r²SCAN+U gives the rubidium bismuth copper fluoride Rb₂BiCu₃F₁₂ in #12 an electric field gradient V_zz at Rb of -2.77 ×10²¹ V/m², an EFG asymmetry parameter η at the Rb site of 0.58, a magnitude of e²qQ/h at the Rb site of 8.95 MHz, a highest Rb NQR frequency of 4.72 MHz, an electric field gradient V_zz at Bi of -5.15 ×10²¹ V/m² and an EFG asymmetry parameter η at the Bi site of 0.52.

r²SCAN+U predicts that SrFe(CO3)2 in P-1 has an energy above the ground-state hull of 22 meV/atom and a theoretical density of 3.69 g/cm3.

As measured, Na2MgCl4 (Pbam) has a refractive index of 1.579 (at 589 nm, least principal value). r²SCAN shifted to the HSE06 gap gives the sodium magnesium chloride Na₂MgCl₄ in #55 a refractive index n (λ → ∞) of 1.64, a high-frequency relative permittivity of 2.69, a refractive index at 589 nm of 1.66, a birefringence in the long-wavelength limit of 0.001, an optical anisotropy Δn (589 nm) of 0.001 and an Abbe value of 50.

r²SCAN gives the barium zinc germanide Ba₂Zn₅Ge in #63 an ε_1 at 633 nm of -8.8 and an ε_2 at 633 nm of 21.

r²SCAN+U gives CeCmV₂O₈ in #119 a hole effective mass along the c axis of 6.5 m_e.

r²SCAN+rVV10 predicts that Co2VTe3 in P21/m has a total DOS at the Fermi energy calculated with SOC of 0.39 per eV per atom.

r²SCAN predicts that Nb₄InB₂P in #187 has a stiffness matrix element C11 of 291 GPa, a stiffness matrix element C12 of 117 GPa, a stiffness matrix element C13 of 109 GPa, a stiffness matrix element C33 of 307 GPa and a stiffness matrix element C44 of 138 GPa.

r²SCAN gives the Ba-Pd-Ga compound Ba₂Pd₂Ga in #43 a mean Ba Bader volume of 28.1 Å^3, a mean Pd Bader volume of 26.7 Å^3 and a mean Ga Bader volume of 24.2 Å^3.

r²SCAN gives the Sc-Fe-Au compound Sc₅Fe₂Au in #140 a magnetization of 0.12 T and a spin polarization P at the Fermi energy of -13 %.

r²SCAN+rVV10 gives the strontium lanthanum telluride Sr₃LaTe₄ in #65 a nearest-neighbour bond length d(La–Te) of 3.27 Å and a nearest-neighbour bond length d(Sr–Te) of 3.30 Å.

r²SCAN predicts that the La-Zn-Ga-Sn compound La₂Zn₃Ga₄Sn in #115 has a number of 5p electrons per tin atom in filled states of 2.7 and a centre of gravity of the occupied Sn 5p states with respect to the Fermi energy of -4.14 eV.

r²SCAN predicts that Ta4PtSi in P4/mcc has an absorption cross section per unit volume of a small sphere in water from 400 to 700 nm of 10 μm²/μm³ and an absorption cross section per unit volume of a small sphere in water from 700 to 1350 nm of 4.3 μm²/μm³.

r²SCAN predicts that chantalite (CaAl₂SiO₄(OH)₄) has a band gap pressure coefficient of 68.9 meV/GPa, a calculated change in band gap per unit volumetric strain of -7.01 eV, a calculated volume deformation potential of the minimum direct band gap of -7.34 eV and an incompressibility K of 102 GPa.

r²SCAN gives the Mg-Rh-Au compound Mg₃RhAu₂ in #123 a rhodium 4d density of states at the Fermi energy per eV per rhodium atom of 0.38 and a gold 5d density of states at the Fermi energy per eV per gold atom of 0.053.

r²SCAN+U gives the rubidium plutonium fluoride RbPu₂F₈ in #12 a number of 2p electrons per fluorine atom in filled states of 5.5 and a centre of gravity of the occupied F 2p states with respect to the Fermi energy of -5.18 eV.

r²SCAN predicts that the Sc-Ir-Zn compound Sc₂Ir₃Zn in #164 has a scandium 3d density of states at the Fermi energy per eV per scandium atom of 0.24, an iridium 5d density of states at the Fermi energy per eV per iridium atom of 0.23 and a zinc 3d density of states at the Fermi energy per eV per zinc atom of 0.013.

r²SCAN gives the Zr-Be compound ZrBe in #63 a zirconium 4d density of states at the Fermi energy per eV per zirconium atom of 0.95.

r²SCAN gives the thulium ruthenium oxide Tm₂Ru₂O₇ in #227 a VB1–VB2 splitting in the spin channel of the VBM of 0.02 eV.

r²SCAN+U predicts that CoV(PO4)2 in P21/m has an effective electron mass in the a direction of 3.4 m_e.

r²SCAN predicts that the calcium ruthenium iridium boride CaRuIrB₂ in #119 has a L* of 66, an a* value of -3, a b* value of 6 and a C* (CIELAB color) of 7.

r²SCAN predicts that Cu2CdSiTe2S2 in Fmm2 has a band gap pressure coefficient of 34.9 meV/GPa, a calculated change in band gap per unit volumetric strain of -2.18 eV, a calculated volume deformation potential of the minimum direct band gap of -1.42 eV and an incompressibility K of 62.5 GPa.

r²SCAN gives ordered Ta₀.₅Nb₁.₅Ru in #65 a number of 5d electrons per tantalum atom in filled states of 4.1, a centre of gravity of the occupied Ta 5d states with respect to the Fermi energy of -2.18 eV, a number of 4d electrons per niobium atom in filled states of 4.1, a centre of gravity of the occupied Nb 4d states with respect to the Fermi energy of -2.86 eV, a number of 4d electrons per ruthenium atom in filled states of 7.2 and a centre of gravity of the occupied Ru 4d states with respect to the Fermi energy of -3.29 eV.

r²SCAN gives Y2IrSb in Amm2 an ε_1 at 633 nm of 8.7 and an ε_2 at 633 nm of 18.

r²SCAN predicts that the Nd-Pd-Sn compound NdPdSn in #189 has a neodymium 5d density of states at the Fermi energy per eV per neodymium atom of 0.44, a palladium 4d density of states at the Fermi energy per eV per palladium atom of 0.12, a tin 5s density of states at the Fermi energy per eV per tin atom of 0.030 and a tin 5p density of states at the Fermi energy per eV per tin atom of 0.20.

r²SCAN predicts that the Sr-Ca-Zn compound Sr₄Ca₃Zn in #123 has a density of states at the Fermi level of 1.17 per eV per atom.

r²SCAN+rVV10 gives C₄H₁₀CaN₈O₆ in #2 a V/N of 9 Å³/atom.

r²SCAN+rVV10 gives KTl2YBr6 in R3 a hole eff. mass (ab plane) of 4.5 m_e and a hole effective mass along the c axis of 11 m_e.

r²SCAN predicts that Ba4La2Cu6O13 in Fmmm has a hole effective mass along the a axis of 0.70 m_e, a hole effective mass along b of 0.89 m_e and a hole effective mass along the c axis of 20 m_e.

r²SCAN gives the La-Au-Sn compound La₅AuSn₃ in #193 an electric field gradient V_zz at Sn of 8.50 ×10²¹ V/m² and an EFG asymmetry parameter η at the Sn site of 0.41.

r²SCAN predicts that GaGeV8S16 in P-4m2 has a V/N of 18 Å³/atom.

r²SCAN gives the Zr-W-Pt compound Zr₂WPt in #123 a free-carrier plasma frequency of 4.69 eV, a v_F,rms of 5.08 ×10⁵ m/s, a figure of merit ρ_0λ of 12.6 ×10⁻¹⁶ Ω m², a lowest free-carrier plasma energy of 3.87 eV, a largest principal value of ω_p of 5.05 eV and a ρλ product along the best axis of 10.6 ×10⁻¹⁶ Ω m².

r²SCAN+U gives CaNiF4 in I4/mcm a number of 3d electrons per nickel atom in filled states of 8.1, a normalized first moment of the occupied Ni 3d projected density of states about the VBM of -2.07 eV, a number of 2p electrons per fluorine atom in filled states of 5.8 and a normalized first moment of the occupied F 2p projected density of states about the VBM of -2.69 eV.